Crystal; Space group; Case; Functional; Remark; Result
orthorhombic Mg₂Cd₃Te₅; Imm2, No. 44; -; DFT-PBEsol; -; E_form -0.6 eV/atom
HgSb2SeSCl2; Cm; -; DFT (LDA); -; computed energy gap 0.8 eV
YSO; Cmce; -; DFT-HSE06; -; "computed largest energy gap near the Fermi level 2.243 eV; computed ε(lowest unoccupied) − ε(highest occupied) 2.243 eV"
MgRuO4; -; (001) film, about 8 Å thick ({101} on the underlying tetragonal axes), with S for the outermost O; DFT-HSE06; -; maximum spin magnetic moment on a single atom 1.075 μB
tetragonal CaRuRhC₂ (100) surface; I-4m2, No. 119; 11.1 Å thick film; rev-vdW-DF2; -; N(E) within ~0.2 eV of EF 0.332 states/eV per atom
orthorhombic Mn₃Al₂B₂; Cmmm, No. 65; -; PBEsol+DMFT; -; "highest long-lived on-site d-electron moment in the paramagnetic (PM) phase 1.678 μB; largest instantaneous d-shell magnetic moment 2.379 μB"
TaPt; P4/nmm; (110) surface, 14.2 Å film; DFT-HSE06; doubtful; N(E) within ~0.2 eV of EF 0.509 states/eV per atom
rhombohedral TiAgAl₃; R3m, No. 160; neutral native Al interstitial, 35-atom cell, μi = μi(pure element); DFT-PBEsol; -; formation energy 2.5 eV
trigonal HfSn₂PtS₈; P3m1, No. 156; neutral Sn-on-S antisite defect (site 7 of 8), supercell of 36 atoms; r²SCAN+rVV10; -; "mean outward relaxation of the nearest neighbours around the defect 0.087 angstrom; maximum displacement of a host atom from its unrelaxed position 0.718 angstrom"
HfRuCoAl; Imm2; -; DFT-HSE06; -; computed energy gap 0.6 eV
tetragonal Mo₄Al₃; I4/mmm, No. 139; substitutional Ga impurity at the Al site (next to 8 Al and 6 Mo), 1/15 substitution; DFT-HSE06; -; N(E) within ~0.4 eV of EF 0.371 states/eV per atom
orthorhombic CoTeI; Pmmn, No. 59; nanosheet, 3L; DFT-HSE06; -; N(E) within ~0.2 eV of EF 0.217 states/eV per atom
tetragonal Mg₂Cd₃HgTe₆; P-4m2, No. 115; substitutional Be impurity at the Mg site, 1/8 substitution; DFT-r2SCAN; -; "lattice constant a 4.618 angstrom; lattice parameter c 19.29 angstrom; ⟨d⟩ from the doped site to its 4 NNs 2.518 angstrom; relative change in volume per atom -1.583 %"
monoclinic Sc₅AsTe₅ (100) surface; C2/m, No. 12; 12.0 Å thick film; DFT-r2SCAN; -; work function 3.9 eV
orthorhombic Ta₃Mo₃Si₈; Amm2, No. 38; -; MACE-MPA-0 (machine-learned potential); -; E_form -0.4 eV/atom
Y8As3Te4S; R-3m; -; DFT-PBEsol; -; "N(E) within ~0.4 eV of EF 0.367 states/eV per atom; Hill shear modulus 45.78 GPa; Young's modulus (Voigt–Reuss–Hill average) 114.3 GPa; C11 134.6 GPa; C12 36.57 GPa; C13 55.52 GPa"
Ir2PdSi2; P4/mbm; (100) surface, 7.0 Å film; DFT-PBEsol; -; surface energy 2.3 J/m²
Ba2EuTaO6; I4/m; F substituting for O (6-fold site), 1 in 18; DFT-PBEsol; -; "spin polarization near the Fermi level 100 %; total magnetization of the cell 19 μB"
monoclinic Nb₂WS₅Se; Cm, No. 8; -; rev-vdW-DF2; -; N(E) within ~0.4 eV of EF 0.609 states/eV per atom
orthorhombic Cd₃Zn₂S₄Te; Imm2, No. 44; neutral Zn-on-Cd antisite defect (site 1 of 3), 30-atom cell, μi = μi(pure element); DFT-HSE06; -; formation energy -0.2 eV
Y₂RhGa₃; -; (10-10)-cut slab, ~14 Å thick, indexed on the ordered crystal's axes; DFT-PBEsol; -; "lattice constant a 5.447 angstrom; cell parameter along the b axis 8.512 angstrom; avg. NN distance rNN 2.749 angstrom; thickness between the outermost atoms 12.78 angstrom"
antifluorite rubidium monoxide (110) surface; -; 14.2 Å thick film; TM; -; valence band maximum below the vacuum level 2.2 eV
tetragonal Ca₄Sn₂N; I4₁/amd, No. 141; substitutional O impurity at the N site, 1/4 substitution; DFT-HSE06; -; substitution energy -3.4 eV
α-zinc phosphide; -; substitutional vanadium impurity at the Zn site (site 3 of 3), 1/24 substitution; DFT-PBEsol; doubtful: the moment doesn't fit the electron count, so bands are partly filled on this k-mesh; computed ε(lowest unoccupied) − ε(highest occupied) 0.000 eV
tetragonal BaAg₂In₂ (100) surface; P4/nmm, No. 129; 7.2 Å thick film; DFT-r2SCAN; doubtful: the cells may differ in a second way, such as a distortion that only some of them made, so their differences needn't come from the stated change; slab thickness d between the centres of the outermost atoms 5.007 angstrom
monoclinic gallium(II) telluride; -; nanosheet, 2L; DFT (LDA); -; electron affinity (EA) 3.6 eV
monoclinic BaSrSn₃O₈; Cm, No. 8; -; LAK; -; computed energy gap 2.9 eV
monoclinic IrPt₂S₆; C2/m, No. 12; neutral S monovacancy (next to 3 Pt), supercell of 27 atoms; r²SCAN+D3(BJ); -; N(E) within ~0.4 eV of EF 0.385 states/eV per atom
CsRbMg2P2; P4mm; -; DFT-HSE06; -; "hole conductivity effective mass (directional harmonic mean) 0.738 m_e; E_mix (ref. CsMgP and RbMgP, both P4/nmm) 3.708 meV per atom"
cubic Ti₄Nb₄Mo₄Co₃Cu; P-43m, No. 215; -; DFT-r2SCAN; -; N(E) within ~0.4 eV of EF 0.741 states/eV per atom
Ga3AlP3Sb; R3m; (11-20) surface, 6.0 Å film; DFT-PBEsol; -; valence band maximum below the vacuum level 5.1 eV
hexagonal TaWS₄; P-6m2, No. 187; neutral W monovacancy, 24-atom cell, μi = μi(pure element); optB88-vdW; -; formation energy 5.8 eV